Task: estimate the r2SCAN+rVV10 result for a 2D sheet of BiSb3Te6.
Answer: E_vac − E_CBM 4.36 eV

Task: estimate the MS2 result for a 2D sheet of MoSe2.
Answer: E_vac − E_CBM 3.95 eV

Task: estimate the GGA-PBEsol result for a sheet of W2MoS3Se3 (remark: doubtful).
Answer: E_vac − E_CBM 3.83 eV

Task: estimate the SCAN result for a 2D sheet of PbI2.
Answer: E_vac − E_CBM 3.73 eV

Task: estimate the vdW-DF2 result for a 2D sheet of In3GaSe3S (biaxially strained in plane by -1.2%) (remark: doubtful).
Answer: E_vac − E_CBM 4.40 eV

Q: What does LDA give for a sheet of CdI2?
A: The E_vac − E_CBM is 4.03 eV.

Task: estimate the RPBE result for a 2D sheet of ordered WSe1.5Te0.5 (biaxially strained in plane by +1.6%) (remark: doubtful).
Answer: E_vac − E_CBM 3.44 eV

Task: estimate the LDA result for a sheet of W2S3Se (+0.5% uniaxial strain along a shortest lattice vector) (remark: doubtful).
Answer: E_vac − E_CBM 3.78 eV

Q: What does GGA-PBEsol give for a sheet of TiSn2S6 (+1.5% biaxial strain in its plane)?
A: The E_vac − E_CBM is 5.90 eV.

Task: estimate the RPBE+D3+SOC result for a 2D sheet of GaS.
Answer: E_vac − E_CBM 3.58 eV

Task: estimate the GGA-PBEsol result for a 2D sheet of Hf2ZrS2Se4 (biaxially strained in plane by +2%).
Answer: E_vac − E_CBM 5.16 eV

Task: estimate the GGA-PBE result for a 2D sheet of GeSb2S4 (remark: doubtful).
Answer: E_vac − E_CBM 5.98 eV

Q: What does revPBE give for a 2D sheet of ZrNBr (constrained to the ZrNCl lattice)?
A: The E_vac − E_CBM is 4.47 eV.

Q: What does GGA-PBEsol give for a 2D sheet of PbTiO3?
A: The E_vac − E_CBM is 1.98 eV.

Q: What does HSE06@PBE give for a 2D sheet of GeSb2Se4 (remark: doubtful)?
A: The E_vac − E_CBM is 5.34 eV.

Q: What does LDA give for a 2D sheet of ordered GeS1.5Se0.5 (remark: doubtful)?
A: The E_vac − E_CBM is 5.88 eV.